| Crystal | Symmetry | System | Functional | Result |
|---|---|---|---|---|
| antifluorite K2Se | - | - | GGA-PBEsol | bulk modulus 18 GPa |
| LiNiO2(001) surface | I41/amd | 6.2 Å slab | GGA-PBE | surface energy 1.2 J/m² |